DFT results

* C2CrMo [P-6m2, no. 187]: DFT-HSE06 K_0 388 GPa
* FeLaO6PbSn [Pc, no. 7]: PET-OMat-S (machine-learned potential) (remark: not the ground state) K_0 148 GPa
* RuSn2 [Fm-3m, no. 225]: DFT-r2SCAN K_0 117 GPa
* CuIrNbW [Pmm2, no. 25]: DFT-PBEsol K_0 269 GPa